Calculated properties

r2SCAN+rVV10 predicts that orthorhombic BiAl3O6 (Pcca, No. 54) has an enthalpy of formation of -2.84 eV per atom.

r2SCAN predicts that Sc4Si3 (Pnma) has a crystal density of 3.28 g cm⁻³, a signed distance to the hull of all other phases (positive above) of 88 meV atom⁻¹, a cohesion energy of 5.05 eV per atom and a total DOS at the Fermi energy of 0.54 per eV per atom.

r2SCAN gives tetragonal TaOsC (P4/nmm, No. 129) a volume per atom of 12.2 A^3/atom.

r2SCAN predicts that a (0 0 1) slab of triclinic GeSi2H (P-1, No. 2) (remark: may be polar) has a surface energy of 1.04 J/m².

r2SCAN predicts that a (10-10) slab of hexagonal Fe3Sb (P63/mmc, No. 194) has a surface energy of 0.85 J/m².

r2SCAN predicts that tetragonal Cs2CoN (I4/mcm, No. 140) has an enthalpy of formation of 0.04 eV per atom.

r2SCAN predicts that rhombohedral PtGaSi (R-3m, No. 166) has a volume per atom of 16.6 A^3/atom.

r2SCAN gives rhombohedral NiCr2GeO6 (R3, No. 146) a B0 of 232 GPa.